Computed values

Compound; Symmetry; Case; Theory; Calculated energy gap [eV]; observed
Al2Te3 (aluminium telluride); I4_1md; -; PBEsol; 1.52; Al2Te3 (phase not stated): band gap = 2.5 eV
Mg3PbZn2S6; P1; on the lattice of Mg3HgZn2S6; GW (G0W0 from r2SCAN); 2.78; -